{"compound": "interstitial H near the HfO2/Ge(001) interface", "system": "0.4 Å into the Ge from interface 2, the lower (001) face of Ge against HfO2, bonded to 1 O at charge +1, bonded to 1 O at charge -1", "method": "HSE", "remark": "one site in one model; one charge is only metastable; its rebonding leaves an atom further out short of a bond; its depth differs with its charge; this method missed its lab check; includes rebonding", "mass-weighted displacement ΔQ between charge states +1 and 0 [amu^½ Å]": 9.2}
{"compound": "In-Ga-O in the amorphous phase (In:Ga at. ratio 3:1)", "system": "In atom (bonded to 5 O; 3.55 Å from the defect) at interstitial H (charge -1; as a hydroxyl; nearest metals In at 2.6 Å, In at 2.6 Å, In at 2.9 Å, In at 3.2 Å and In at 3.5 Å)", "method": "r²SCAN", "remark": "not checked against measurements; a learned potential made the glass; metals trap two of the electrons, and in HSE06 such forms are almost never as stable as charge +1; without the cell's charged background, about 0.2 eV higher per unit of positive charge; with the core hole its sign may differ", "initial-state In 1s core-level shift (CLS) from the mean In binding energy in the defect-free film [eV]": 0.32, "initial-state chemical shift of the In 1s XPS binding energy from the same atom's defect-free value [eV]": 0.49}